Calculated properties

Compound  Symmetry  Method  Refractive index at long wavelengths  Electronic permittivity  Refractive index at 589 nm  Birefringence at long wavelengths  Birefringence at 589 nm  Onset of direct absorption at 1 per μm [eV]
CsSnI3  Pnma  r2SCAN+rVV10 shifted to the HSE06 gap  2.58  6.65  3.07  0.138  0.279  1.12
MoSnF$_6$  #12  r2SCAN+U shifted to the HSE06 gap  1.65  2.74  1.70  0.030  0.051  4.54